Computed values

r²SCAN+SOC run on AlZnON (space group Pca21, orthorhombic), conduction-band electrons finished: maximum power factor divided by relaxation time at room temperature = 2.3 ×10¹⁰ W/(m K² s), maximum power factor divided by relaxation time at 600 K = 6.3 ×10¹⁰ W/(m K² s), maximum power factor divided by relaxation time at 900 K = 11 ×10¹⁰ W/(m K² s)
r²SCAN+SOC run on SnCuSm (space group P63mc, hexagonal), hole carriers (remark: The undoped crystal's own electrons and holes change the coefficient by 10 μV/K or more up to 10²⁰ per cm³ at 300 K, up to 10²⁰ at 600 K and up to 10²¹ at 900 K, and the second set's often at heavier doping and lower temperature too. Those values, of which some even have their sign reversed, hang on the overlap, and on giving electrons and holes the same relaxation time. r2SCAN can close a real gap. In the DFT code and without spin-orbit coupling, HSE06 gives these bands no gap) finished: maximum power factor divided by relaxation time at room temperature = 0.084 ×10¹⁰ W/(m K² s), maximum power factor divided by relaxation time at 600 K = 1.2 ×10¹⁰ W/(m K² s), maximum power factor divided by relaxation time at 900 K = 2.8 ×10¹⁰ W/(m K² s)